Computed values

Calculations on La₂InGe (space group #38) with r2SCAN yield a V/N of 30.0 Å³/atom.